crystal & symmetry & case & theory & remark & substitution energy E$_{sub}$ [eV] \\
\hline
delafossite ScCuO$_2$ & R$\bar{3}$m, No. 166 & rhodium incorporated on the copper sublattice (RhCu), 1/13 substitution & r²SCAN+D3(BJ)-ATM & - & 2.08 \\
rock-salt TiC & Fm-3m & Cr substituting for Ti, 1 in 16 & DFT (r2SCAN) & - & 2.82 \\
Co1 Cu4 Ni3 & P4mm, No. 99 & magnesium incorporated on the copper sublattice (MgCu) (site 2 of 3), 1/16 substitution & PET-OMat-S (machine-learned potential) & - & -0.26 \\
HfSnS4 & Imma & In substituting for Hf, 1 in 4 & optB88-vdW & doubtful: it includes the strain energy of another functional's geometry & 4.38 \\
ZrSeTe & - & I substituting for Se in a sheet, 1 in 12 & hybrid DFT (HSE06) & doubtful: it includes the strain energy of another functional's geometry & 0.69 \\
O8 Sc1 Ta2 Y1 & C2, No. 5 & nitrogen incorporated on the oxygen sublattice (NO) (site 4 of 4), 1/16 substitution & DFT (r2SCAN) & - & 5.39 \\
β-MoSi$_2$ & P6$_2$22, No. 180 & cadmium incorporated on the silicon sublattice (CdSi), 1/18 substitution & DFT (LDA) & doubtful: it includes the strain energy of another functional's geometry & 2.10 \\
In1 K2 O4 Tl1 & P2/m, No. 10 & zinc incorporated on the indium sublattice (ZnIn), 1/4 substitution & DFT (PBEsol) & - & 2.69 \\
Li2 Nb2 S1 Se3 & P3m1, No. 156 & hafnium incorporated on the niobium sublattice (HfNb) (next to 3 S and 3 Se), 1/8 substitution & DFT (r2SCAN) & - & -0.85 \\
Ge2 Se3 & R$\bar{3}$m, No. 166 & phosphorus incorporated on the selenium sublattice (PSe) (6-fold site), 1/21 substitution & r²SCAN+rVV10 & - & 0.54 \\
As1 Ga1 In1 N1 & Pmc2$_1$, No. 26 & silicon incorporated on the nitrogen sublattice (SiN), 1/8 substitution & r²SCAN+D4 & - & 2.12 \\
2H-SnS$_2$ & P$\bar{3}$m1, No. 164 & lithium incorporated on the tin sublattice (LiSn), 1/9 substitution & BEEF-vdW & doubtful: it includes the strain energy of another functional's geometry & 2.36 \\